According to DFT-PBEsol, Cs2Ga2Br3Cl3 (space group P1) (remark: doubtful: the cell and its end members may not have kept one structure) has a mixing energy relative to CsGaCl3 and CsGaBr3 in the P-1 structure of 0.626 meV atom⁻¹.